DFT results

V_O with added H near the a-Al2O3/a-SiO2 interface, distance from interface 1 into the amorphous Al2O3: 0.6 Å; TASK (remark: one site in one model; shallow levels aren't counted; the passivant doesn't stay bonded at the defect; includes a wider rearrangement of the stack; its depth differs with its charge); stable charge with the Fermi level at the VBM of amorphous Al2O3: 3 e; stable charge with the Fermi level at the CBM of amorphous Al2O3: -1 e